Calculated properties

With HISS, we obtain for an Al atom occupying a Ga lattice site adjacent to a Ga-site vacancy (Al$_{Ga}$–V$_{Ga}$) in ZnGaInO$_4$ (No. 10) (no cation disorder, net spin moment 0 μB in charge state -1 and 1 μB in charge state -2, charge state -1 being a metastable configuration) (remark: one charge is never the lowest (negative U)) a configuration-coordinate difference ΔQ between the q = -1 and q = -2 equilibrium geometries of 5.76 amu^½ Å and a largest shift in atomic position between the relaxed -1 and -2 charge states of 0.97 angstrom. With r2SCAN ΔSCF on r2SCAN+rVV10 geometries, we obtain for a Cl atom (in Cl3Ge; bonded to Ge, and to Hf of the surface; one of 2 alike) of reacted GeCl4 (split into Cl3Ge (on Hf and O) and Cl (on Hf)) on hydroxylated m-HfO$_2$($\bar{1}$11) slab with 2.3 singly coordinated and 2.3 bridge-bonded OH groups per nm² of surface (surface coverage 0.76 nm⁻²) (remark: its lab check passed, but had no case like this; other products may be lower) a Cl 2p3/2 core-level binding energy (CLBE, from the surface's pre-adsorption vacuum level, aligned to one measured peak) of 203.75 eV. Calculations on the step along [1-11] on the (110) surface of WSi$_2$ (C11b structure, vicinal (4 3 $\bar{1}$), 13.7 Å terraces, unreconstructed step one layer high, third-lowest-energy termination in PBEsol at the middle of the chemical-potential range, least coordinated W has 5 neighbours, Si-poor step (−1 Si atom per period vs bulk plus terraces), W atoms with 8 neighbours within 3.13 Å, averaged) with DFT (PBEsol) yield a displacement u$_⊥$ from the bulk lattice site (normal to the vicinal plane, positive outwards) of -0.10 angstrom, a mean signed deviation of bond lengths from their bulk values of -0.7 % and an occupied d-band center relative to the Fermi level of -2.36 eV. Calculations on the reaction In* + F* + NH3(g) → In(NH2)* + HF(g) at a top In atom (originally bonded to 3 O and 3 F) on fluorinated bixbyite In$_2$O$_3$(111), F areal density 3.4 × 10¹⁴ cm⁻² (1.78 nm² surface cell) with RPBE//r2SCAN+rVV10 (remark: not checked against measurements) yield an energy of reaction for ligand uptake of 0.63 eV.